crystal, case, method, remark, result
V_O + 2H defect complex in low-density amorphous InGaZnO₄ (5.53 g cm⁻³), mean over sites, DD-PBE0 + transition-state theory with r2SCAN prefactors, a learned potential made the glass; not checked against measurements, "decimal logarithm of the per-second rate of the lowest-barrier step from two metal-bonded H to H₂ at 100 °C, charge 0 -6.5; decimal logarithm of the per-second rate of the lowest-barrier step from two metal-bonded H to H₂ at 250 °C, charge 0 -0.9; decimal logarithm of the per-second rate of the lowest-barrier step from two metal-bonded H to H₂ at 400 °C, charge 0 2.4"
two H sitting in one O vacancy of amorphous In-Ga-Zn oxide having In:Ga:Zn = 2:1:1, mean over sites, DD-PBE0 + transition-state theory with r2SCAN prefactors, a learned potential made the glass; not checked against measurements, "log10 k_hop(100 °C) in s⁻¹, minimum-Ea H migration between metal cations, defect charge 0 5.9; log10 k_hop(250 °C) in s⁻¹, minimum-Ea H migration between metal cations, defect charge 0 8.0; log10 k_hop(400 °C) in s⁻¹, minimum-Ea H migration between metal cations, defect charge 0 9.1"
"hydrogen interstitial defect in a-In-Zn-O, In/Zn = 1/2", mean over sites, HSE06 + transition-state theory with r2SCAN prefactors, a learned potential made the glass; not checked against measurements; in r2SCAN it would probably ionise first at some sites; a larger cell would probably lower r2SCAN's barrier at some sites, "log10 k_hop(100 °C) in s⁻¹, minimum-Ea H migration between metal cations, defect charge -1 3.8; log10 k_hop(250 °C) in s⁻¹, minimum-Ea H migration between metal cations, defect charge -1 6.5; log10 k_hop(400 °C) in s⁻¹, minimum-Ea H migration between metal cations, defect charge -1 7.9"
"hydrogen interstitial defect in a-Ga-Zn-O, Ga/Zn = 2/1", mean over sites, r2SCAN + transition-state theory, a learned potential made the glass; not checked against measurements, "base-10 logarithm of the transition-state-theory rate (per second) of the lowest-barrier proton migration step to another O, q = +1, 100 °C 5.2; base-10 logarithm of the transition-state-theory rate (per second) of the lowest-barrier proton migration step to another O, q = +1, 250 °C 7.4; base-10 logarithm of the transition-state-theory rate (per second) of the lowest-barrier proton migration step to another O, q = +1, 400 °C 8.6"
"hydrogen interstitial defect in a-Ga-Zn-O, Ga/Zn = 1/1", mean over sites, HSE06 (relaxed in HSE06) + transition-state theory with r2SCAN prefactors, a learned potential made the glass; not checked against measurements; in r2SCAN it would probably ionise first at some sites; a larger cell would probably lower r2SCAN's barrier at some sites, "common logarithm of the jump frequency in s⁻¹, lowest-barrier step from H on a metal to a hydroxyl group, charge -1, 100 °C -4.1; common logarithm of the jump frequency in s⁻¹, lowest-barrier step from H on a metal to a hydroxyl group, charge -1, 250 °C 0.9; common logarithm of the jump frequency in s⁻¹, lowest-barrier step from H on a metal to a hydroxyl group, charge -1, 400 °C 3.7"
an interstitial H2 molecule in amorphous In-Ga-Zn oxide (In:Ga:Zn = 1:1:2), mean over sites beside voids, HISS + transition-state theory with r2SCAN prefactors, a learned potential made the glass; not checked against measurements, lg of the lowest-barrier H₂ hop rate in s⁻¹ at 100 °C and charge 0 -0.5; lg of the lowest-barrier H₂ hop rate in s⁻¹ at 250 °C and charge 0 3.2; lg of the lowest-barrier H₂ hop rate in s⁻¹ at 400 °C and charge 0 5.2
V_OH defect (one H inside an O vacancy) in a-In-Ga-Zn-O with In:Ga:Zn = 5:1:6, mean over sites, HSE06 (relaxed in HSE06) + transition-state theory with r2SCAN prefactors, a learned potential made the glass; not checked against measurements; in r2SCAN it would probably ionise first at some sites, "log10 k_hop(100 °C) in s⁻¹, minimum-Ea H migration between metal cations, defect charge +1 -5.6; log10 k_hop(250 °C) in s⁻¹, minimum-Ea H migration between metal cations, defect charge +1 -0.3; log10 k_hop(400 °C) in s⁻¹, minimum-Ea H migration between metal cations, defect charge +1 2.7"
interstitial H₂ in amorphous In-Ga-O (In:Ga = 2:1), mean over sites beside voids, r2SCAN + transition-state theory, a learned potential made the glass; not checked against measurements, "log10 of the per-second rate, lowest barrier, for H₂ → metal-site H + hydroxyl at charge 0 and 100 °C 3.9; log10 of the per-second rate, lowest barrier, for H₂ → metal-site H + hydroxyl at charge 0 and 250 °C 6.3; log10 of the per-second rate, lowest barrier, for H₂ → metal-site H + hydroxyl at charge 0 and 400 °C 7.6"
hydrogen interstitial (H_i) in a-In-Ga-Zn-O with In:Ga:Zn = 1:2:1, mean over sites, DD-PBE0 + transition-state theory with r2SCAN prefactors, a learned potential made the glass; not checked against measurements, "base-10 logarithm of the transition-state-theory rate (per second) of the lowest-barrier proton migration step to another O, q = +1, 100 °C 3.2; base-10 logarithm of the transition-state-theory rate (per second) of the lowest-barrier proton migration step to another O, q = +1, 250 °C 6.0; base-10 logarithm of the transition-state-theory rate (per second) of the lowest-barrier proton migration step to another O, q = +1, 400 °C 7.4"
an interstitial H2 molecule in amorphous In-Ga-Zn oxide (In:Ga:Zn = 3:2:1), mean over sites beside voids, HSE06 (relaxed in HSE06) + transition-state theory with r2SCAN prefactors, a learned potential made the glass; not checked against measurements, lg of the lowest-barrier H₂ hop rate in s⁻¹ at 100 °C and charge 0 -3.2; lg of the lowest-barrier H₂ hop rate in s⁻¹ at 250 °C and charge 0 1.2; lg of the lowest-barrier H₂ hop rate in s⁻¹ at 400 °C and charge 0 3.6
interstitial H₂ in amorphous Ga-Zn-O (Ga:Zn = 1:5), mean over sites beside voids, HSE06 + transition-state theory with r2SCAN prefactors, a learned potential made the glass; not checked against measurements, "log10 of the per-second rate, lowest barrier, for H₂ → metal-site H + hydroxyl at charge 0 and 100 °C 5.6; log10 of the per-second rate, lowest barrier, for H₂ → metal-site H + hydroxyl at charge 0 and 250 °C 7.4; log10 of the per-second rate, lowest barrier, for H₂ → metal-site H + hydroxyl at charge 0 and 400 °C 8.4"
two H sitting in one O vacancy of amorphous In-Ga-Zn oxide having In:Ga:Zn = 2:1:3, mean over sites, HSE06 (relaxed in HSE06) + transition-state theory with r2SCAN prefactors, a learned potential made the glass; not checked against measurements, "log10 k_hop(100 °C) in s⁻¹, minimum-Ea H migration between metal cations, defect charge 0 2.0; log10 k_hop(250 °C) in s⁻¹, minimum-Ea H migration between metal cations, defect charge 0 5.2; log10 k_hop(400 °C) in s⁻¹, minimum-Ea H migration between metal cations, defect charge 0 6.9"
vacant O site in amorphous In–Ga–Zn oxide (In:Ga:Zn = 3:1:1), mean over sites, DD-PBE0 + transition-state theory with r2SCAN prefactors, a learned potential made the glass; not checked against measurements; only 15 of 32 sites gave a value; in r2SCAN it would probably ionise first at most sites; a larger cell would probably lower r2SCAN's barrier at most sites, "log10 of the vacancy hop rate (s⁻¹), lowest-barrier hop, charge state 0, 100 °C -9.9; log10 of the vacancy hop rate (s⁻¹), lowest-barrier hop, charge state 0, 250 °C -3.1; log10 of the vacancy hop rate (s⁻¹), lowest-barrier hop, charge state 0, 400 °C 0.6"
hydrogen interstitial (H_i) in a-In-Ga-Zn-O with In:Ga:Zn = 1:3:2, mean over sites, HISS + transition-state theory with r2SCAN prefactors, a learned potential made the glass; not checked against measurements; in r2SCAN it would probably ionise first at some sites, "log10 k_hop(100 °C) in s⁻¹, minimum-Ea H migration between metal cations, defect charge -1 1.5; log10 k_hop(250 °C) in s⁻¹, minimum-Ea H migration between metal cations, defect charge -1 4.7; log10 k_hop(400 °C) in s⁻¹, minimum-Ea H migration between metal cations, defect charge -1 6.3"